Calculated properties

Crystal  Space group  Method  Result  measured
K2PuCl5  No. 62  r2SCAN+rVV10  saturation magnetisation μ_0M_s 0.27 T  -
EuV2Al20  Fd-3m  r2SCAN  saturation magnetisation μ_0M_s 0.20 T; spin polarization of the density of states at the Fermi level 11 %  -
Pb2InNpCl8  No. 10  r2SCAN+rVV10  saturation magnetisation μ_0M_s 0.12 T  -
Sr2Eu2Sb2O  No. 139  r2SCAN+rVV10  saturation magnetisation μ_0M_s 0.80 T; spin polarization of the density of states at the Fermi level 95 %  -
Y3Ga2Al  Pnma  r2SCAN  saturation magnetisation μ_0M_s 0.043 T; spin polarization of the density of states at the Fermi level 25 %  -
RbKCuF4  No. 63  r2SCAN  saturation magnetisation μ_0M_s 0.10 T; spin polarization of the density of states at the Fermi level -100 %  -
Cs2CuBr2Cl2  No. 64  r2SCAN+U+rVV10  saturation magnetisation μ_0M_s 0.051 T  -
Eu2Cu(SO4)2(OH)4  No. 14  r2SCAN+U  saturation magnetisation μ_0M_s 0.65 T  -
HfZrNi2Ge4  P4mm  r2SCAN  saturation magnetisation μ_0M_s 0.10 T; spin polarization of the density of states at the Fermi level 7 %  -
NbNi  R-3m  r2SCAN  saturation magnetisation μ_0M_s 0.11 T; spin polarization of the density of states at the Fermi level 5 %  -
NaLiPuS3  No. 11  r2SCAN  saturation magnetisation μ_0M_s 0.36 T  -
Cs2InNpBr6  No. 59  r2SCAN+U  saturation magnetisation μ_0M_s 0.10 T  -
CrRu3  P63/mmc  r2SCAN  saturation magnetisation μ_0M_s 0.17 T; spin polarization of the density of states at the Fermi level 3 %  -
SrCuV2O7  No. 62  r2SCAN  saturation magnetisation μ_0M_s 0.080 T  -
Rb2KNiBr6  No. 14  r2SCAN+U+rVV10  saturation magnetisation μ_0M_s 0.036 T  -
Co3Pt  Cmmm  r2SCAN  saturation magnetisation μ_0M_s 1.48 T; spin polarization of the density of states at the Fermi level -66 %  Co3Pt (hexagonal, P63/mmc): saturation magnetisation 1.382 T